DFT results

HSE06 on r2SCAN geometries run on amorphous phase of InGaZnO4 (3 K/ps quench), Zn atom (bonded to 5 O; 2.51 Å from the defect) at an O vacancy holding two H (charge +2; as one H on metal and a hydroxyl; the missing O was bonded to 1 In, 1 Ga and 1 Zn; nearest metals In at 2.0 Å, Ga at 2.0 Å, Zn at 2.5 Å, Zn at 2.9 Å and Ga at 2.9 Å) (remark: such values missed their lab check; a learned potential made the glass) finished: quadrupole coupling C_Q of ⁶⁷Zn = 11.8 MHz